DFT results

freestanding (010)-oriented Hf0.5Zr0.5O2 thin film 6 cation layers thick, cut from the ferroelectric orthorhombic Pca2_1 phase, polar axis c, Hf and Zr in alternate planes, 2×1 cell, bare, doped with 1 Sr for Hf and 1 O vacancy per 53 Å² cell, dopants in the second cation layer by LDA on r2SCAN+rVV10 geometries (remark: not checked against measurements) → energy of solution of rock-salt SrO with formation of monoclinic HfO2 0.146 eV per Sr, change in vacuum-level offset upon doping (face nearer the dopants minus far face) -0.70 eV